formula; case; functional; remark; core-level Ge 2p binding-energy shift (relative to the mean line inside the Si0.5Ge0.5 without the defect) [eV]
pseudomorphic Si0.5Ge0.5/Si(001); "Ge atom (bonded to 1 Si at 2.40 Å and 2 Ge at 2.45 to 2.60 Å; 2.1 Å from the defect's centre; 4.9 Å into the Si0.5Ge0.5 from the interface) at a Ge vacancy (charge 0; 3.5 Å into the Si0.5Ge0.5 from the interface) in a stack"; HSE06 ΔSCF; "atoms' shifts narrowly missed their lab check; one small model of the interface"; -0.08